DFT results

With PBEsol, we obtain for (Lu, H) co-doped anatase TiO2 (1 Lu_Ti + 1 H_i in 8 f.u.) (configuration: lowest energy found, stress: zero, space group: Cm, axes: ideal anatase with a ≤ b) (remark: not checked against measurements; the cell is polar, so this may be a frozen ferroelectric's response; includes local shifts around the defects) an ionic polarization from formal charges of 4.4 μC/cm².

With LC-ωPBE-D3(BJ)/SMD//B3LYP-D4 with no outer waters, we obtain for the aqueous-phase ligand substitution [Fe(H2O)6]²⁺ + C4H4O6²⁻ → [Fe(C4H4O6)(H2O)3] + 3 H2O (ligand, in any protonation state: L-tartrate) (remark: the same calculation in ωB97M-V/SMD missed its lab check; the method's mean absolute error on like measurements is 8.8 log units) a log10 of the binding constant at 25 °C of 11.0.